First-principles data

filled skutterudite PrRu₄P₁₂
functional: r²SCAN
heat of formation: -0.74 eV per atom

V₂CAs (P6₃/mmc)
functional: HSE06
Debye temperature: 677 K
observed: Debye temperature 444 K (211 MAX phase, calorimetric)

aragonite CaCO₃ (Pnma)
functional: PBE+D3
ε_inf: 2.90
observed: CaCO3 (calcite, R-3c): electronic permittivity 2.683 (in the basal plane, extrapolated from visible refractive index, refractive index dispersion)

beta-GaS (P63/mmc)
functional: r²SCAN+D3
shear modulus (isotropic average): 22.7 GPa
isotropic Young's modulus: 56.3 GPa
Poisson's ratio (polycrystalline average): 0.240
elastic tensor component C11: 124 GPa
elastic tensor component C12: 32.1 GPa
elastic tensor component C13: 9.6 GPa
observed: C11 157 GPa (β, single crystal, Brillouin scattering), C12 35.7 GPa (single crystal), C13 14.3 GPa (single crystal)